[r²SCAN] tetragonal ZnSr2S2F2 (P-4m2): lowest zone-centre optic mode frequency (negative when imaginary) = 89.57 cm^-1
[r²SCAN] orthorhombic Hg3S2Se (Pmn21): lowest zone-centre optic mode frequency (negative when imaginary) = 15.08 cm^-1
[HSE06] orthorhombic GaAuZr2 (Cmmm): lowest zone-centre optic mode frequency (negative when imaginary) = 64.26 cm^-1
[EAM (force field)] hexagonal AlAu2Ta (P63/mmc) (remark: doubtful: it relaxed to a cell whose proportions differ from the given one's by over 8%): lowest zone-centre optic mode frequency (negative when imaginary) = 30.15 cm^-1
[r²SCAN] SnZn4Se5 (I-4m2) (remark: doubtful: two programs disagree under PBEsol): lowest zone-centre optic mode frequency (negative when imaginary) = -31.27 cm^-1
[vdW-DF-cx] monoclinic CaH4Se2Br2 (C2/m): lowest zone-centre optic mode frequency (negative when imaginary) = -231.1 cm^-1
[SevenNet-l3i5 (machine-learned potential)] Ba2SrCaSe4 (P2/m): lowest zone-centre optic mode frequency (negative when imaginary) = 51.89 cm^-1
[PBEsol] tetragonal Cu2Au4Sc2B (I4/mmm): lowest zone-centre optic mode frequency (negative when imaginary) = -42.09 cm^-1
[r²SCAN+D3(BJ)] trigonal ordered PtSe1.2Te0.8 (P3m1), under uniaxial strain of +2.25% in the [11-20] direction, other dimensions fixed: lowest zone-centre optic mode frequency (negative when imaginary) = 19.62 cm^-1
[rVV10] Ga8TeSe7 (P3m1): lowest zone-centre optic mode frequency (negative when imaginary) = 11.89 cm^-1
[vdW-DF-C09] trigonal InNaS2 (P-3m1): lowest zone-centre optic mode frequency (negative when imaginary) = 118.5 cm^-1
[PBEsol] orthorhombic Ge5Si2C (Cmm2): lowest zone-centre optic mode frequency (negative when imaginary) = 81.78 cm^-1